{"compound": "UWB4", "space_group": "Cmmm", "system": "+3% biaxial strain in the (001) plane", "method": "HSE", "remark": "doubtful", "volume per atom [Å^3/atom]": 11.0}
{"compound": "SrSn₂NiF₈", "space_group": "P2/m", "system": "using the SrCo₂NiF₈ cell parameters", "method": "SOGGA", "remark": "doubtful", "electron effective mass [m₀]": 2.81}
{"compound": "Yb₂NiPdSb₂", "space_group": "P4̄m2", "method": "HSEsol", "calculated band-gap energy [eV]": 0.00}
{"compound": "K₄HgP₂", "space_group": "R3̄m", "system": "+0.5% (112̄0) biaxial strain", "method": "r²SCAN", "ΔE vs. the undeformed cell [meV atom⁻¹]": 0.198, "mean in-plane stress σ_∥ (positive = tensile) [GPa]": 0.203}